Computed values

[PBE] LuScTa2O8 (C2): lowest optical phonon at the zone centre (negative if imaginary) = 98.55 cm⁻¹
[MACE-MPA-0 (machine-learned potential)] Br1 Cl1 Li6 O2 (P4/mmm), +1.2% axial strain in the [001] direction: lowest optical phonon at the zone centre (negative if imaginary) = 100.9 cm⁻¹
[PET-OMAD-S (machine-learned potential)] Ge3Si (P-3m1), +1.6% uniaxial strain along [0001]: lowest optical phonon at the zone centre (negative if imaginary) = 51.20 cm⁻¹
[SevenNet-0+D3(BJ) (machine-learned potential)] Se1 Te1 W1 (P3̄m1): lowest optical phonon at the zone centre (negative if imaginary) = 16.77 cm⁻¹
[MACE-MPA-0 (machine-learned potential)] As2 Ga1 In2 P1 (Imm2): lowest optical phonon at the zone centre (negative if imaginary) = 57.28 cm⁻¹
[EAM (force field)] Ag3 Al2 Cu3 (R3̄m): lowest optical phonon at the zone centre (negative if imaginary) = 53.99 cm⁻¹
[PBE] Ni2InSb (Pmma): lowest optical phonon at the zone centre (negative if imaginary) = 59.79 cm⁻¹
[PET-MAD-S 1.6 (machine-learned potential)] La1 Y1 (P6̄m2), under 4 GPa: lowest optical phonon at the zone centre (negative if imaginary) = 62.18 cm⁻¹
[MACE-MPA-0 (machine-learned potential)] Cr1 Ge2 Mn1 (Fm3̄m): lowest optical phonon at the zone centre (negative if imaginary) = 64.03 cm⁻¹
[PET-OMAD-S (machine-learned potential)] AlB2-type magnesium diboride (P6/mmm), under uniaxial strain of +4.5% in the [11̄00] direction, other dimensions fixed: lowest optical phonon at the zone centre (negative if imaginary) = 310.5 cm⁻¹
[PBEsol] molybdenum disulfide, free-standing 2D crystal, under an in-plane biaxial strain of +0.8%: lowest optical phonon at the zone centre (negative if imaginary) = 283.8 cm⁻¹
[PET-MAD-S 1.6 (machine-learned potential)] rocksalt zirconium nitride (Fm3̄m), biaxial ε∥ = -1%, (001) plane: lowest optical phonon at the zone centre (negative if imaginary) = 468.4 cm⁻¹
[MACE-MPA-0 (machine-learned potential)] Ag1 Al1 Pt2 W12 (P2/m): lowest optical phonon at the zone centre (negative if imaginary) = 23.23 cm⁻¹
[MACE-MPA-0 (machine-learned potential)] Ba2 O6 Pa1 Y1 (Fm3̄m): lowest optical phonon at the zone centre (negative if imaginary) = -141.0 cm⁻¹
[GFN1-xTB (tight binding)] ordered Si₀.₅Ge₀.₂₅Sn₀.₂₅ (P3m1), under 2 GPa: lowest optical phonon at the zone centre (negative if imaginary) = 35.19 cm⁻¹
[MACE-MPA-0 (machine-learned potential)] Co1 Mg1 O2 (R3̄m): lowest optical phonon at the zone centre (negative if imaginary) = 171.2 cm⁻¹
[PBE] titanium dioxide (P4₂/nmc), under 2 GPa: lowest optical phonon at the zone centre (negative if imaginary) = -74.52 cm⁻¹
[PBEsol] Cd2 Hg2 O3 Se1 (P4/mmm): lowest optical phonon at the zone centre (negative if imaginary) = -91.73 cm⁻¹
[SevenNet-l3i5 (machine-learned potential)] ordered InSb₀.₅P₀.₅ (P4̄m2): lowest optical phonon at the zone centre (negative if imaginary) = 56.01 cm⁻¹
[PET-OMat-S (machine-learned potential)] ordered CuSe₀.₅Te₀.₅ (P6̄m2): lowest optical phonon at the zone centre (negative if imaginary) = 84.79 cm⁻¹
[PET-OMAD-S+D3(BJ) (machine-learned potential)] Br1 In2 N1 (R3m): lowest optical phonon at the zone centre (negative if imaginary) = -28.75 cm⁻¹
[PBEsol] C1 P2 Th1 (R3̄m): lowest optical phonon at the zone centre (negative if imaginary) = -262.6 cm⁻¹
[PBEsol] Cu1 Ga1 Pt1 (F4̄3m): lowest optical phonon at the zone centre (negative if imaginary) = 121.1 cm⁻¹
[PET-OMAD-S (machine-learned potential)] Ge1 Pb1 S1 Te1 (Pmm2), lattice fixed to that of PbSnSTe: lowest optical phonon at the zone centre (negative if imaginary) = -168.6 cm⁻¹
[GFN1-xTB (tight binding)] ordered In₀.₅Ga₀.₅N (P3m1), biaxial ε∥ = +2%, (0001) plane: lowest optical phonon at the zone centre (negative if imaginary) = 78.67 cm⁻¹
[rigid-ion Morse (force field)] Ge1 O8 Si2 Sn1 (P2/m): lowest optical phonon at the zone centre (negative if imaginary) = -89.32 cm⁻¹
[PBE] Al1 B1 N2 (P3m1), -3.6% (0001) biaxial strain, out-of-plane dimension fixed: lowest optical phonon at the zone centre (negative if imaginary) = 300.3 cm⁻¹, mean electronic relative permittivity = 4.892
[MACE-MPA-0 (machine-learned potential)] Ag1 Al9 Ir1 Ni1 (P4mm): lowest optical phonon at the zone centre (negative if imaginary) = 31.23 cm⁻¹
[MACE-MPA-0 (machine-learned potential)] GeZnO2 (Pmn21): lowest optical phonon at the zone centre (negative if imaginary) = 31.06 cm⁻¹
[LDA] HfTe2 (P-3m1): lowest optical phonon at the zone centre (negative if imaginary) = 106.4 cm⁻¹
[PBE] D022-TiGa3 (I4/mmm): lowest optical phonon at the zone centre (negative if imaginary) = 105.5 cm⁻¹
[MACE-MPA-0 (machine-learned potential)] Hf1 P2 S6 (Fdd2): lowest optical phonon at the zone centre (negative if imaginary) = 26.44 cm⁻¹